First-principles data

Within r²SCAN+rVV10, Cl₂ precursor or reactant on a dried a-SiO₂ film surface with strained, exposed Si and 1.4 free OH/nm² (undissociated, 0.69 molecules/nm²) (remark: one small patch, and a learned potential made the glass; the surface is metastable, as it has a lower form) is found to have a surface distortion energy of 0.02 eV, an adsorbate preparation energy of 0.01 eV, an interaction energy between the deformed adsorbate and the deformed surface of -0.44 eV, a nonlocal dispersion contribution to the adsorption energy of -0.18 eV, an adsorption-induced change in zero-point energy of 0.02 eV and a largest harmonic wavenumber of the adsorbed species of 512 cm-1.